Computed values

* unimolecular decomposition of MnF$_4$(g) to MnF$_3$(g) and F(g): r2SCAN-D4//ωB97X-D3(BJ) (remark: not checked against measurements) BDE at 0 K 3.08 eV
* homogeneous gas reaction in which ZrCl$_4$ and AlI$_3$ swap ligands to yield ZrCl$_3$I and AlClI$_2$: CCSD(T)//ωB97X-D3(BJ) (remark: not checked against measurements) Δ$_r$H(298 K) 1.1 kJ/mol
* amorphous In-Ga oxide (In:Ga = 1:1), Ga atom (bonded to 6 O; 3.69 Å from the defect) at an O vacancy holding one H (charge +1; as H on metal; the missing O was bonded to 4 In; nearest metals In at 2.2 Å, In at 2.3 Å, In at 2.4 Å, In at 2.5 Å and In at 3.7 Å): HSE06 on r2SCAN geometries (remark: such values missed their lab check; a learned potential made the glass) ⁷¹Ga quadrupole coupling constant (C_Q) 26.9 MHz
* gaseous PHMe⁻, singlet, anion of: hydrido(methyl)phosphorus: ωB97X-D3(BJ) Hirshfeld charge of the phosphorus atom -0.64 e, charge from Hirshfeld population analysis on the lone H bound to the central P -0.10 e, Hirshfeld fragment charge of the CH3 ligand -0.26 e
* gas-phase dissociation BH(NEt2) → B(NEt2) + H: ωB97M-V//ωB97X-D3(BJ) (remark: not checked against measurements) BDE at 0 K 2.85 eV
* clean Ru(0001), reaction Ru(EtCp)(dmpd) → C14H19Ru* + H* (by C-H scission; Ru(EtCp)(dmpd) = (2,4-dimethylpentadienyl)(ethylcyclopentadienyl)ruthenium) at a full inhibitor layer of butylphosphonic acid (bound by BuPO3H2 → PC4H10O3* + ½ H2; 5.7 per nm²), surface cell area 1.57 nm², p = 10 Pa: transition-state theory on optB88-vdW//r2SCAN+rVV10 (remark: not checked against measurements; a surface atom is drawn up, over an unknown barrier; from a constrained structure, not a true saddle; the reference layer relaxed to a lower form; with estimated vibrations) log10 k$_{fwd}$ (k$_{fwd}$ in s⁻¹, adsorbed reactant) at 250 °C -57.0
* MoO$_2$Br$_2$(ads) → MoO$_2$Br(ads) + Br(ads) on MoSi$_2$(112) (tetragonal, Si termination, O precoverage 12.1 nm⁻²), in-plane cell area 1.24 nm²: harmonic transition-state theory on RPBE//rev-vdW-DF2 (remark: the surface itself rearranges; the layer has a lower arrangement that the search missed; the layer rearranges into a higher form than its reference, and a lower one may exist; may include a further rebuilding of the surface) common logarithm of the rate constant of the back reaction in s⁻¹ per site, at 300 °C and unit coverages -10.1
* As diffusion in bulk fcc Cu: RPBE (remark: the same calculation in r2SCAN missed its lab check) relative energy of substitutional As, referenced to the most stable As state there 0.00 eV, ΔE(As_Cu–V_Cu) vs. the lowest-energy As configuration there 0.75 eV
* Σ15 (5-12)[11-2] symmetric tilt grain boundary in diamond-cubic C: HSE (remark: not checked against measurements; a lower structure may exist) grain boundary formation energy 4.605 J m-2
* gas-phase reaction ZrCl(OH)3 → ZrCl(OH)2 + OH: a collision-limit estimate on ωB97M(2)//PBE0-D3(BJ) (remark: not checked against measurements) log₁₀ of the upper-bound high-pressure-limit rate coefficient in s⁻¹ at 200 °C -40.2, log₁₀ of the upper-bound high-pressure-limit rate coefficient in s⁻¹ at 300 °C -30.3, log₁₀ of the upper-bound high-pressure-limit rate coefficient in s⁻¹ at 400 °C -23.3
* bare wurtzite ZnO(10-10), ordered monolayer of the phosphonic acid C18H39O3P (R-PO(OH)2 → RPO3H* + H*, R = octadecyl, H* on a surface anion), grafting density 3.98 molecules/nm², 2 per simulation cell: r2SCAN+rVV10 on rev-vdW-DF2 geometries (remark: this kind of calculation missed its lab check; such changes were mostly too negative; a proton has passed between the heads, so the equation gives their average form) coating-induced vacuum level shift without band bending -0.22 eV
* cleavage of the Si–O bond by H$_2$SO$_4$ in water for the Si(OH)$_3$-OSiH$_3$ cluster model of SiO$_2$, extra explicit H2O: 3, etchant: 1 mol/L, preassociated, mechanism: associative: LC-ωPBE-D3(BJ)/SMD//B3LYP-D4 (remark: this method missed its lab check; the change with temperature is unreliable) common logarithm of the transition-state theory (TST) rate per bond per second with 1 molar pre-associated etchant at 80 °C 0.9, common logarithm of the transition-state theory (TST) rate per bond per second with 1 molar pre-associated etchant at 160 °C 1.2
* O interstitial at the ($\bar{5}$ $\bar{3}$ 4)/($\bar{3}$ 2 1) asymmetric GB (31°) of θ-CuAl$_2$, site ranked 1 of 88 by stability with a machine-learned interatomic potential (1 = most stable), 0.91 solute atoms/nm²: LAK + Landauer transport (remark: the same calculation in r2SCAN missed its lab check on pure metals' clean boundaries) RA_doped − RA_clean 0.063 fΩ m², areal resistance 1.10 fΩ m², mean reflection coefficient for electrons arriving from the ($\bar{5}$ $\bar{3}$ 4) grain 51.2 %, mean reflection coefficient for electrons arriving from the ($\bar{3}$ 2 1) grain 49.7 %, conductance per area from the Landauer formula 0.4600 ×10¹⁵ S/m²
* Ti substituting for Co at the coincidence interface of Si-terminated CoSi2(111) with β-Si3N4(0001), substituting on the most open Co site, one solute atom per 0.49 nm², matched at 4:1 surface cells, rotated by 0°, Si$_3$N$_4$ strained by -1.2% and -1.2%: r²SCAN (remark: not checked against measurements; an idealized interface, with no sites tried inside the Si3N4) segregation energy from substitutional solution in the CoSi$_2$ bulk (negative when the solute is bound) -0.56 eV
* HfO$_2$ (#29), interstitial hydrogen atom ($\mathrm{H_{i}}$), spin-polarized, total moment 0 μB at charge state +1 and 1 μB at charge state 0: HISS (remark: one charge is never the lowest (negative U); from an extrapolated curve; such barriers missed their lab check, and real ones can be far lower) classical e⁻ capture barrier (CCD curve crossing, q$_{initial}$ = +1) 0.10 eV, Marcus activation energy for electron capture by the defect in charge state +1 0.12 eV
* head-to-tail 90° domain wall on (101) in tetragonal PbTiO3: GGA-PBEsol (remark: the same calculation in r2SCAN+rVV10 missed its lab check) domain wall width 2ξ from a tanh fit 3.1 angstrom
* OH-terminated α-cristobalite SiO$_2$(101) bearing 4.9 single Si–OH groups per square nanometer, N atom (in a molecule with no bond to the surface; bonded to H, C and N; donating an H bond to O) of intact adsorbed 1,2,4-triazole, adsorption density 0.61 nm⁻²: HSE06 ΔSCF on r2SCAN+rVV10 geometries (remark: its lab check passed, but had no case like this) N 1s binding energy (referenced to the vacuum level of the adsorbate-free surface, calibrated to one measured line) 407.62 eV
* the hcp Ru(0001) / Al-terminated θ-CuAl2(110) junction, listed from the bottom up, matched at 3:1 surface cells, strained by up to 2.3%, close-packed rows parallel: GGA-PBEsol (remark: the same calculation in r2SCAN missed its lab check; an idealized interface) W$_{ad}$ (CuAl$_2$ on Ru) 3.75 J m-2
* Σ77 (8-23)[11-2] symmetric tilt grain boundary in fcc Al: LAK + Landauer transport (remark: the same calculation in r2SCAN missed its lab check) areal resistance 0.303 fΩ m², average electron reflection coefficient 29.9 %, conductance per area from the Landauer formula 0.9873 ×10¹⁵ S/m²
* a-GaZnO (Ga:Zn = 1:2), O vacancy (charge +1; the missing O was bonded to 4 Zn; nearest metals Zn at 1.8 Å, Zn at 2.2 Å, Zn at 2.2 Å, Zn at 2.5 Å and Zn at 3.3 Å): HSE (remark: not checked against measurements; a learned potential made the glass; it may ionize in a larger cell) energy measured from the midpoint of the two neighbouring charge states' energies (never thermodynamically stable if positive) 0.78 eV
* amorphous indium gallium zinc oxide with an atomic ratio of In:Ga:Zn = 1:3:6, O atom (bonded to 1 In, 1 Ga and 2 Zn; 3.23 Å from the defect) at an O vacancy holding one H (charge +1; as H on metal; the missing O was bonded to 1 Ga and 3 Zn; nearest metals Ga at 1.7 Å, Zn at 2.1 Å, Zn at 2.4 Å, Zn at 2.8 Å and Zn at 3.3 Å): HSE06 on r2SCAN geometries (remark: such values missed their lab check; a learned potential made the glass) ¹⁷O quadrupole coupling C_Q (eQV_zz/h) -3.20 MHz
* a-InGaZnO$_4$ containing one V_O, O bonded to In ×1, Ga ×1 and Zn ×1, mean of such sites: r²SCAN (remark: a learned potential made the glass; not checked against measurements) energy relative to the average O site, charge +2 0.02 eV
* alpha-GaN, nitrogen–germanium complex ($\mathrm{N_{i}}$–$\mathrm{Ge_{Ga}}$), charge 0, atom: N with 1 N at 1.43 Å and 2 Ga at 1.84 Å, part of the defect: PBEsol ΔSCF on r2SCAN geometries (remark: such values missed their lab check) change in nitrogen 1s binding energy from its perfect-crystal value -0.44 eV
* AlMe2Cl adsorbed on bare θ-TaN(0001), ending in Ta, molecular adsorption, coverage 1.12 nm⁻²: vdW-DF2 (remark: the same calculation in r2SCAN+rVV10 missed its lab check; the surface is metastable, as it has a lower form; at best metastable, as a reacted form is lower in r2SCAN+rVV10) binding energy relative to ½ (Me2AlCl)2 in the gas phase (negative = more stable than the free molecule) -0.98 eV
* the gas-phase dissociative electron attachment e⁻ + AlHMe → AlH⁻ + CH3: CCSD(T)//ωB97X-D3(BJ) (remark: not checked against measurements) 0 K thermochemical threshold energy 1.70 eV
* gaseous SiCl3(Me-amd), name: trichloro(N,N'-dimethylacetamidinato)silane: ωB97M-V//ωB97X-D3(BJ) energy change of the cation on relaxation from the neutral geometry -0.37 eV
* one Pt atom on free-standing monolayer 1H-MoTe2 with two Te vacancies, one in each face and as close as they can be: HSE06+rVV10 on r2SCAN+rVV10 geometries (remark: the same calculation in r2SCAN+rVV10 missed its lab check) adsorption energy at the most stable site, relative to the isolated atom (positive = bound) 5.93 eV, transition-state energy relative to the isolated atom, for passage through the sheet -5.02 eV, energy at the global minimum site vs. adatom on the pristine sheet -2.42 eV, energy of the penetration transition state referenced to the adatom on the pristine sheet -1.51 eV
* Ag on the Al site at the Σ3 (112)[1$\bar{1}$0] symmetric tilt grain boundary of CsCl-type NiAl, solute coverage 1.24 atoms/nm²: RPBE (remark: not checked against measurements) energy of segregation from the same kind of site in bulk NiAl to the most stable site (negative if bound) -0.35 eV
* bare TiN(100), reaction Ru(dmbd)(CO)3 → Ru(CO)3* + dmbd* (Ru(dmbd)(CO)3 = tricarbonyl(2,3-dimethylbutadiene)ruthenium) at a full inhibitor layer of trimethoxy(propyl)silane (bound by Si(nPr)(OMe)3 → SiC5H13O2* + CH3O*; 1.7 per nm²), less one molecule per cell,, 1.78 nm² cell: rev-vdW-DF2//r2SCAN+rVV10 (remark: not checked against measurements; its electronic state is in doubt) reaction energy from the separated reactants to the adsorbed products -1.63 eV
* a shorted capacitor of polar (Pca21) Hf0.5Zr0.5O2 (001) between Mo(110) electrodes, 8 cation planes thick, ordered alloy, bcc Mo strained to fit the film, abrupt single-domain model, polarization counted from cubic fluorite, with 1 O removed for each outermost cation at its top interface, polarized away from the top interface: RPBE on r2SCAN+rVV10 geometries (remark: not checked against measurements) out-of-plane electric field in the film (negative when opposite to the polarization) 0.9 MV/cm
* aqueous cleavage of the Si-O bond of Si(OH)2F-OSiH3 (a cluster model of SiO2) by water (helped by acetic acid), 3 additional explicit H₂O, etchant at 1 mol L⁻¹, associative reaction path: PBE0-D3(BJ)/SMD//B3LYP-D4 (remark: this method missed its lab check) maximum Gibbs energy rise from the reactants or any minimum to a later transition state at 25 °C 56.8 kJ/mol, lg(k/s⁻¹) per bond from Eyring theory at 25 °C and c(etchant) = 1 mol/L 2.8
* Si(100)-(2×1), with one H on each dimer atom, reaction Si-H* + Ru(chd)(CO)3 → Si-Ru(CO)3(chd·H)* (Ru(chd)(CO)3 = tricarbonyl(1,3-cyclohexadiene)ruthenium), 1.18 nm² cell: optB88-vdW//r2SCAN+rVV10 (remark: r2SCAN+rVV10 missed its lab check on barriers; the saddle may be that of another motion) activation barrier relative to the adsorbed state 1.13 eV, apparent activation energy relative to the separated reactants 0.49 eV